Calculated properties

According to hybrid DFT (HSE06), TaWN (P4/nmm) has a density of states within about 0.2 eV of the Fermi level of 0.189 states/eV per atom. According to DFT (PBEsol), Cu₇Sn₃ (C2/m) (+3% uniaxial strain along [001], other dimensions held) has a density of states within about 0.2 eV of the Fermi level of 0.315 states/eV per atom.